Calculated properties

Pb2ZrTiO6 in P4mm, -3.6% biaxial strain in the (100) plane / PBEsol (remark: doubtful) / conduction-band effective mass: 0.85 mₑ
TiSiO4 in Cmmm / r2SCAN+D3(BJ) / conduction-band effective mass: 0.92 mₑ
V2NbTaO10 in Pm / PBEsol / conduction-band effective mass: 1.29 mₑ
anti-Ruddlesden-Popper Ca4P2O / rev-vdW-DF2 / conduction-band effective mass: 0.27 mₑ